Computed values

PBEsol predicts that Cu substituting for Ni at the Σ3 (112)[1-10] symmetric tilt grain boundary in CsCl-type NiAl (1.24 solute atoms per nm²) (remark: not checked against measurements) has a ΔE_seg, most stable site, referenced to the like site in bulk NiAl (negative for binding) of -0.14 eV.